Calculated properties

* Cs2Mg(H2P2O7)2·2H2O (space group P-1): r²SCAN mean atoms-in-molecules (AIM) basin volume for Cs 35.9 Å^3, mean atoms-in-molecules (AIM) basin volume for Mg 4.7 Å^3, mean atoms-in-molecules (AIM) basin volume for H 1.5 Å^3, mean atoms-in-molecules (AIM) basin volume for P 2.9 Å^3, mean atoms-in-molecules (AIM) basin volume for O 17.5 Å^3